Calculations on the neutral point defect Ir(Zn) (site 3 of 4) in IrCuZn6 (Pmm2) (cell size N_atoms = 32) with vdW-DF3-opt2 yield a density of states within about 0.4 eV of the Fermi energy of 0.345 states/eV per atom. With MS-B86bl, we obtain for NbNiSi (P4/nmm) a density of states within about 0.2 eV of the Fermi energy of 0.794 states/eV per atom. With HISS, we obtain for a (101) slab of CaSc2Pt3 (P4/mmm) (film thickness 12.4 Å) (remark: doubtful) a density of states within about 0.2 eV of the Fermi energy of 0.485 states/eV per atom. With r²SCAN+D4, we obtain for a (010) slab of InGa2AsSb2 (Imm2) (film thickness 12.9 Å) a CBM depth below vacuum of 4.03 eV. With DFT (PBEsol), we obtain for a neutral Zn-on-Mg antisite in Ca2Mg3Zn (R-3m) (24-atom cell, from the pure elements) an E_form of -0.12 eV. Calculations on the (100) surface of UGeTe (I4/mmm) (6.1 Å film) with DFT-LDA (remark: doubtful: it includes the strain energy of another functional's geometry) yield a surface energy per unit area of 1.40 J m-2. With DFT (PBEsol), we obtain for the neutral point defect V(N) (site 3 of 7) in HfZr5NbN7 (R3m) (42-site supercell, all Δμ = 0 relative to the elemental phases) an E_form of 2.48 eV. Calculations on a neutral Rb vacancy (8-fold site) in Rb4MnBr6 (R-3c) (44-atom cell) with HSE06+SOC yield a theoretical largest energy gap near the Fermi level of 4.176 eV, a theoretical E_LUMO − E_HOMO of 0.084 eV, a total magnetic moment per cell of 19.02 μ_B, a highest spin magnetic moment among all atomic sites of 4.564 μ_B and a highest atom-resolved orbital moment m_L in absolute value of 0.013 μ_B.